Calculated properties

| Crystal | Case | Theory | Remark | Result |
|---|---|---|---|---|
| WCl5 adsorbed on the bare (0001) facet of Ru | non-dissociative adsorption, θ = 0.99 nm⁻² | r2SCAN+rVV10 | this method missed its lab check; at best metastable, as a reacted form is lower in r2SCAN+rVV10 | ΔE_ads (negative means binding) -5.34 eV |
| Zn(iPr)2 adsorbed on hydroxylated α-Al2O3(0001), with 15.3 bridging OH per nm² | coverage 0.73 per nm², intact | RPBE-D3//r2SCAN+rVV10 | not checked against measurements | ΔE_ads (negative means binding) -0.94 eV |
| MoO2I2 on Mo(110) with 10.7 preadsorbed H atoms per nm² | slab area 1.12 × 10⁻¹⁴ cm² per cell | RPBE//rev-vdW-DF2 | the same calculation in rev-vdW-DF2 missed its lab check on clean surfaces; it may split as it lands | binding energy to the surface (negative if bound) -2.11 eV; ΔΔE_ads vs. clean surface (positive = weaker binding) 1.90 eV |
| HfCl4 on mono-H-terminated Si(100)-(2×1), both dimer atoms carrying one H each | non-dissociative adsorption, θ = 0.85 nm⁻² | RPA@PBEsol//r2SCAN+rVV10 | not checked against measurements | ΔE_ads (negative means binding) -0.39 eV |
| Mo(CO)6 adsorbed at the a-SiO2 surface with an F density of 4.1 per nm² | non-dissociative adsorption, θ = 0.69 nm⁻² | r2SCAN+rVV10 | not checked against measurements; one small patch, and a learned potential made the glass; the surface is metastable, as it has a lower form | ΔE_ads (negative means binding) -0.66 eV |
| ZrCl4 on hydroxylated monoclinic HfO2(-111) with 2.3 terminal and 2.3 bridging OH per nm² | non-dissociative adsorption, θ = 0.76 nm⁻² | r2SCAN+rVV10 | not checked against measurements; at best metastable, as a reacted form is lower in r2SCAN+rVV10; a bond of the surface opens | ΔE_ads (negative means binding) -3.03 eV |
| Hf(NEtMe)4 adsorbed on β-Si3N4(0001) with 6.0 NH2 and 6.0 NH per nm² | coverage 0.67 per nm², intact | rev-vdW-DF2//r2SCAN+rVV10 | not checked against measurements | ΔE_ads (negative means binding) -0.73 eV |
| CH3Br adsorbed on the silicon-terminated (021) face of the C49 polymorph of TiSi2 (a axis shortest, b axis longest) | - | RPBE//rev-vdW-DF2 | the same calculation in rev-vdW-DF2 missed its lab check | binding energy to the surface (negative if bound) 0.21 eV; formation energy E_f with respect to gaseous CH4, HBr and H2 1.05 eV |